compound, symmetry, theory, remark, result
Ba6O8Th, Fm-3m, r2SCAN, -, shear modulus 37 GPa; Young's modulus 94 GPa
bismuth nickel manganese oxide (Bi2NiMnO6), C2/c, Boltzmann equation in r2SCAN+U, without scattering by spins, ratio of the best direction's lattice thermal conductivity to the worst's at 300 K by the Boltzmann equation in r2SCAN+U 1.08; lattice thermal conductivity in its worst direction at 300 K by the Boltzmann equation in r2SCAN+U 2.45 W/(m K); mean lattice thermal conductivity at 300 K by the Boltzmann equation in r2SCAN+U 2.52 W/(m K); mean lattice thermal conductivity in r2SCAN+U at 300 K in grains of 50 nm 1.7 W/(m K)